Calculated properties

Within scattering in proportion to the density of states in r²SCAN with spin-orbit coupling, KLiHg2As2 (P-3m1) (temperature: 300, doping: 20) is found to have a thermopower at room temperature for electron doping of 10²⁰ cm⁻³ in the DOS scattering model of -82 μV K⁻¹ and a p-type Seebeck coefficient S (10²⁰ cm⁻³, 300 K, DOS-proportional scattering) of -16 μV K⁻¹.